Computed values

Crystal, System, Functional, C-H bond length in the transition state (breaking bond) [Å], TS imaginary mode frequency with a frozen slab (absolute value) [cm⁻¹], "q_ads(TS), net Bader charge [e]", ZPE correction to the forward barrier [eV]
elementary step CH3OH* → CH2OH* + H* over Ru(0001) in the presence of 1.3 adsorbed PhEt molecules per nm², "1.59 nm² cell, PhEt: ethylbenzene", rev-vdW-DF2, 1.47, 955, -0.18, -0.17